Formula	Space group	Theory	Formation enthalpy [eV per atom]
Pb2HgSnTe4	P4mm	PET-OMat-S (machine-learned potential)	-0.26